Calculated properties

r2SCAN+U gives Cr$_3$TeO$_8$ [Immm] an E$_f$ of -1.9 eV per atom. r2SCAN+U gives Ba$_2$Sr$_2$NiO$_5$ [R-3m] an average volume per atom of 17 A^3/atom. r²SCAN predicts that Ti$_2$MoB$_2$ [P4/mbm] has a magnetization M of 0.0 μ_B/atom. r²SCAN gives MoTcRuZn [P4/nmm] a shear modulus of 84 GPa and an elastic modulus (E) of 227 GPa. PBE+MBD predicts that B2H5Cl [P21/m] (scheme: MBD, parts: molecules) has a volume calculated with PBE plus many-body dispersion (MBD) of 11.67 A^3/atom and a lattice energy from PBE with many-body dispersion of 36.1 kJ/mol. r²SCAN gives Cu$_2$Fe(CN)$_4$ [C2/m] an average volume per atom of 15 A^3/atom. r²SCAN predicts that monoclinic gadolinium orthoniobate has a calculated E$_g$ (Li-filled) of 1.17 eV. PBE gives Ti$_4$SnB$_4$S [P-6m2] a calculated band-gap energy of 0.0 eV.